Simulation summary

actinium chloride in P6_3/m, in the unit cell of AcBr3 by rev-vdW-DF2 -> hole effective mass mh* harmonically averaged over directions 1.881 mₑ
BaSnN3 in Pm-3m, at 3 gigapascals by DFT (r2SCAN) -> density of electronic states g(E) within roughly 0.2 eV on either side of the Fermi level 1.081 states/eV per atom